Simulation summary

ωB97X-D3(BJ) gives gaseous TiClBr⁺ (doublet, cation of: bromochlorotitanium) a Hirshfeld charge q(Ti) of 0.93 e, a Hirshfeld charge q(Cl) of 0.00 e, a Hirshfeld charge q(Br) of 0.06 e, a Ti Hirshfeld spin population of 1.03, a Cl Hirshfeld spin population of -0.01 and a Br Hirshfeld spin population of -0.02.
ωB97X-D3(BJ) predicts that gaseous TiHF⁻ (doublet, anion of: fluorohydridotitanium) (remark: a ground state's spin is unsure) has a Hirshfeld charge q(Ti) of -0.37 e, a Hirshfeld charge q(H) of -0.27 e, a Hirshfeld charge q(F) of -0.36 e, a Ti Hirshfeld spin population of 1.02, a H Hirshfeld spin population of -0.02 and a F Hirshfeld spin population of 0.01.
ωB97X-D3(BJ) predicts that gaseous TiH3Cl (name: chlorotrihydridotitanium) has a Hirshfeld charge q(Ti) of 0.52 e, a net charge on each H atom from Hirshfeld population analysis of -0.13 e and a Hirshfeld charge q(Cl) of -0.13 e.
ωB97X-D3(BJ) predicts that gaseous Ti(NCO)(OMe)3⁺ (doublet, cation of: (isocyanato)trimethoxotitanium) has a Hirshfeld charge q(Ti) of 0.76 e, a Hirshfeld charge on the isocyanato ligand of -0.16 e, a q_min (Hirshfeld, one OMe ligand) of 0.01 e, a max. Hirshfeld charge per OMe ligand of 0.38 e, a Ti Hirshfeld spin population of -0.01 and a Hirshfeld spin population on the isocyanato ligand of 0.00.
ωB97X-D3(BJ) gives gaseous Ti(NH2)4⁺ (doublet, cation of: tetraamidotitanium) a Hirshfeld charge q(Ti) of 0.68 e, a lowest Hirshfeld group charge among the amido ligands of -0.01 e, a most positive Hirshfeld (stockholder) charge on any NH₂ ligand of 0.32 e, a Ti Hirshfeld spin population of -0.05, a lowest Hirshfeld group spin population among the amido ligands of 0.02 and a highest amido-group spin population (Hirshfeld) of 0.87.
ωB97X-D3(BJ) gives gaseous TiCp(NH2)2⁻ (triplet, anion of: diamido(cyclopentadienyl)titanium) a Hirshfeld charge q(Ti) of 0.15 e, a Cp ligand charge (Hirshfeld) of -0.43 e, a Hirshfeld charge per amido ligand of -0.37 e, a Ti Hirshfeld spin population of 1.67, an integrated spin density on the cyclopentadienyl moiety (Hirshfeld partitioning) of 0.23 and a Hirshfeld spin population per amido ligand of 0.05.
ωB97X-D3(BJ) gives gaseous TiCp(OH)3 (name: (cyclopentadienyl)trihydroxotitanium) a Hirshfeld charge q(Ti) of 0.53 e, a Cp ligand charge (Hirshfeld) of 0.05 e, a lowest Hirshfeld charge on a single hydroxo ligand of -0.21 e and a most positive Hirshfeld fragment charge of a hydroxo (OH) ligand of -0.19 e.
ωB97X-D3(BJ) gives gaseous TiF3(NMe2)⁻ (doublet, anion of: (dimethylamido)trifluorotitanium) a Hirshfeld charge q(Ti) of 0.44 e, a Hirshfeld q_min(F) of -0.37 e, a highest q_Hirshfeld among the F atoms of -0.36 e, a net charge on the dimethylamino ligand from Hirshfeld population analysis of -0.34 e, a Ti Hirshfeld spin population of 0.90 and a lowest spin population on an individual fluorine atom from Hirshfeld analysis of 0.01.
ωB97X-D3(BJ) gives gaseous TiCl2(NEtMe)⁻ (triplet, anion of: dichloro(ethylmethylamido)titanium) a Hirshfeld charge q(Ti) of 0.17 e, a net charge on each Cl atom from Hirshfeld population analysis of -0.40 e, a Hirshfeld fragment charge q(NEtMe) of -0.36 e, a Ti Hirshfeld spin population of 1.84, a Hirshfeld spin population ρ_spin of each Cl of 0.03 and an integrated Hirshfeld spin density on the ethylmethylamido ligand of 0.10.
ωB97X-D3(BJ) gives gaseous Ti(tBu)Cl3 (name: (tert-butyl)trichlorotitanium) a Hirshfeld charge q(Ti) of 0.41 e, a tBu group charge (Hirshfeld) of 0.05 e and a net charge on each Cl atom from Hirshfeld population analysis of -0.15 e.
ωB97X-D3(BJ) predicts that gaseous TiOF (name: fluorooxotitanium) has a Hirshfeld charge q(Ti) of 0.83 e, a Hirshfeld charge q(O) of -0.48 e, a Hirshfeld charge q(F) of -0.35 e, a Ti Hirshfeld spin population of 1.03, an O Hirshfeld spin population of -0.04 and a F Hirshfeld spin population of 0.01.
ωB97X-D3(BJ) predicts that gaseous Ti(tBu)Cl3⁻ (doublet, anion of: (tert-butyl)trichlorotitanium) has a Hirshfeld charge q(Ti) of 0.29 e, a tBu group charge (Hirshfeld) of -0.32 e, a Hirshfeld q_min(Cl) of -0.33 e, a highest q_Hirshfeld among the Cl atoms of -0.31 e, a Ti Hirshfeld spin population of 0.91 and a Hirshfeld spin population on the tert-butyl ligand of 0.01.
ωB97X-D3(BJ) predicts that gaseous TiF2(NMe2)2⁻ (doublet, anion of: bis(dimethylamido)difluorotitanium) has a Hirshfeld charge q(Ti) of 0.43 e, a net charge on each F atom from Hirshfeld population analysis of -0.37 e, a q_Hirshfeld per NMe2 ligand of -0.35 e, a Ti Hirshfeld spin population of 0.89, a Hirshfeld spin population ρ_spin of each F of 0.02 and a Hirshfeld spin population on each NMe2 ligand of 0.04.
ωB97X-D3(BJ) gives gaseous TiCl3(OSiH3)⁺ (doublet, cation of: trichloro(siloxo)titanium) (remark: the ion is at best metastable) a Hirshfeld charge q(Ti) of 0.65 e, a Hirshfeld q_min(Cl) of -0.01 e, a highest q_Hirshfeld among the Cl atoms of 0.13 e, a Hirshfeld charge on the siloxo ligand of 0.09 e, a Ti Hirshfeld spin population of -0.01 and a lowest spin population on an individual chlorine atom from Hirshfeld analysis of 0.01.
ωB97X-D3(BJ) gives gaseous TiBr2⁺ (doublet, cation of: titanium dibromide) a Hirshfeld charge q(Ti) of 0.88 e, a net charge on each Br atom from Hirshfeld population analysis of 0.06 e, a Ti Hirshfeld spin population of 1.04 and a Hirshfeld spin population ρ_spin of each Br of -0.02.
ωB97X-D3(BJ) predicts that gaseous Ti(OMe)4(OH2)⁺ (doublet, cation of: aquatetramethoxotitanium) has a Hirshfeld charge q(Ti) of 0.65 e, a q_min (Hirshfeld, one OMe ligand) of -0.08 e, a max. Hirshfeld charge per OMe ligand of 0.29 e, a Hirshfeld charge on the aqua ligand of 0.30 e, a Ti Hirshfeld spin population of -0.01 and a lowest sum of Hirshfeld atomic spin populations over one methoxido ligand of 0.01.
ωB97X-D3(BJ) gives gaseous Ti(iPr)Cl3⁻ (doublet, anion of: trichloro(isopropyl)titanium) a Hirshfeld charge q(Ti) of 0.29 e, a net charge on the isopropyl ligand from Hirshfeld population analysis of -0.30 e, a Hirshfeld q_min(Cl) of -0.34 e, a highest q_Hirshfeld among the Cl atoms of -0.31 e, a Ti Hirshfeld spin population of 0.91 and a Hirshfeld spin population on the isopropyl ligand of 0.01.
ωB97X-D3(BJ) predicts that gaseous TiCpH2 (name: (cyclopentadienyl)dihydridotitanium) has a Hirshfeld charge q(Ti) of 0.37 e, a Cp ligand charge (Hirshfeld) of 0.03 e, a Hirshfeld charge per terminal H on the central Ti atom of -0.20 e, a Ti Hirshfeld spin population of 0.96, an integrated spin density on the cyclopentadienyl moiety (Hirshfeld partitioning) of 0.06 and a spin population (Hirshfeld) of each terminal hydrogen attached to the central titanium of -0.01.
ωB97X-D3(BJ) gives gaseous TiCl(NMe2)⁺ (doublet, cation of: chloro(dimethylamido)titanium) a Hirshfeld charge q(Ti) of 0.87 e, a Hirshfeld charge q(Cl) of -0.11 e, a net charge on the dimethylamino ligand from Hirshfeld population analysis of 0.24 e, a Ti Hirshfeld spin population of 1.03, a Cl Hirshfeld spin population of 0.01 and a Hirshfeld spin population on the dimethylamido ligand of -0.04.
ωB97X-D3(BJ) predicts that gaseous Ti(SH)⁻ (triplet, anion of: (sulfanyl)titanium) has a Hirshfeld charge q(Ti) of -0.56 e, a Hirshfeld (stockholder) charge of the sulphanyl (SH) ligand of -0.43 e, a Ti Hirshfeld spin population of 1.96 and a Hirshfeld spin population on the sulfanyl ligand of 0.04.
ωB97X-D3(BJ) predicts that gaseous TiOBr (name: bromooxotitanium) has a Hirshfeld charge q(Ti) of 0.73 e, a Hirshfeld charge q(O) of -0.44 e, a Hirshfeld charge q(Br) of -0.28 e, a Ti Hirshfeld spin population of 1.04, an O Hirshfeld spin population of -0.05 and a Br Hirshfeld spin population of 0.01.
ωB97X-D3(BJ) gives gaseous TiCl(NH3) (name: amminechlorotitanium) (remark: a ground state's spin is unsure) a Hirshfeld charge q(Ti) of 0.10 e, a Hirshfeld charge q(Cl) of -0.36 e, a Hirshfeld fragment charge of the coordinated ammonia molecule of 0.26 e, a Ti Hirshfeld spin population of 2.84, a Cl Hirshfeld spin population of 0.05 and a spin population on the ammine ligand from Hirshfeld analysis of 0.11.
ωB97X-D3(BJ) predicts that gaseous TiF4(NCMe)⁻ (doublet, in loosely held pieces, anion of: (acetonitrile)tetrafluorotitanium) has a Hirshfeld charge q(Ti) of 0.47 e, a net charge on each F atom from Hirshfeld population analysis of -0.35 e, a Ti Hirshfeld spin population of 0.90 and a Hirshfeld spin population ρ_spin of each F of 0.02.
ωB97X-D3(BJ) gives gaseous Ti(OMe)4⁻ (doublet, anion of: tetramethoxotitanium) a Hirshfeld charge q(Ti) of 0.49 e, a q_min (Hirshfeld, one OMe ligand) of -0.39 e, a max. Hirshfeld charge per OMe ligand of -0.36 e, a Ti Hirshfeld spin population of 0.89, a lowest sum of Hirshfeld atomic spin populations over one methoxido ligand of 0.02 and a maximum Hirshfeld α − β electron population of a single OMe ligand of 0.03.
ωB97X-D3(BJ) predicts that gaseous Ti(OEt)4⁺ (doublet, cation of: tetraethoxotitanium) has a Hirshfeld charge q(Ti) of 0.67 e, a least positive Hirshfeld charge on one ethoxo ligand of -0.02 e, a most positive Hirshfeld charge on one ethoxo ligand of 0.39 e, a Ti Hirshfeld spin population of 0.00, a lowest Hirshfeld spin population on one ethoxo ligand of 0.00 and a highest Hirshfeld spin population on one ethoxo ligand of 0.95.
ωB97X-D3(BJ) gives gaseous TiCl3(NCO) (name: trichloro(isocyanato)titanium) a Hirshfeld charge q(Ti) of 0.51 e, a net charge on each Cl atom from Hirshfeld population analysis of -0.11 e and a Hirshfeld charge on the isocyanato ligand of -0.17 e.
ωB97X-D3(BJ) predicts that gaseous Ti(NH2)(NMe2)2⁻ (triplet, anion of: amidobis(dimethylamido)titanium) (remark: a ground state's spin is unsure; the ion is at best metastable) has a Hirshfeld charge q(Ti) of 0.14 e, a Hirshfeld partial charge on the amido ligand of -0.33 e, a min. Hirshfeld charge, single NMe2 ligand of -0.42 e, a highest Hirshfeld charge on an NMe2 ligand of -0.38 e, a Ti Hirshfeld spin population of 1.79 and a Hirshfeld spin population of the amido group of 0.04.
ωB97X-D3(BJ) gives gaseous Ti(OiPr)2⁻ (doublet, anion of: diisopropoxotitanium) a Hirshfeld charge q(Ti) of -0.15 e, a Hirshfeld charge on each isopropoxo ligand of -0.42 e, a Ti Hirshfeld spin population of 1.03 and a Hirshfeld spin population on each isopropoxo ligand of -0.02.
ωB97X-D3(BJ) gives gaseous TiCl(NMe2)2 (name: chlorobis(dimethylamido)titanium) a Hirshfeld charge q(Ti) of 0.46 e, a Hirshfeld charge q(Cl) of -0.27 e, a q_Hirshfeld per NMe2 ligand of -0.10 e, a Ti Hirshfeld spin population of 1.00, a Cl Hirshfeld spin population of 0.01 and a Hirshfeld spin population on each NMe2 ligand of 0.00.
ωB97X-D3(BJ) predicts that gaseous TiH2Cl (name: chlorodihydridotitanium) has a Hirshfeld charge q(Ti) of 0.53 e, a net charge on each H atom from Hirshfeld population analysis of -0.17 e, a Hirshfeld charge q(Cl) of -0.20 e, a Ti Hirshfeld spin population of 1.03, a Hirshfeld spin population ρ_spin of each H of -0.02 and a Cl Hirshfeld spin population of 0.01.
ωB97X-D3(BJ) predicts that gaseous TiF2(NH3)⁺ (doublet, cation of: amminedifluorotitanium) has a Hirshfeld charge q(Ti) of 0.99 e, a net charge on each F atom from Hirshfeld population analysis of -0.20 e, a Hirshfeld fragment charge of the coordinated ammonia molecule of 0.42 e, a Ti Hirshfeld spin population of 0.97, a Hirshfeld spin population ρ_spin of each F of 0.00 and a spin population on the ammine ligand from Hirshfeld analysis of 0.03.
ωB97X-D3(BJ) predicts that gaseous TiCl(OH)3⁺ (doublet, cation of: chlorotrihydroxotitanium) has a Hirshfeld charge q(Ti) of 0.82 e, a Hirshfeld charge q(Cl) of 0.17 e, a lowest Hirshfeld charge on a single hydroxo ligand of -0.02 e, a most positive Hirshfeld fragment charge of a hydroxo (OH) ligand of 0.06 e, a Ti Hirshfeld spin population of -0.03 and a Cl Hirshfeld spin population of 0.61.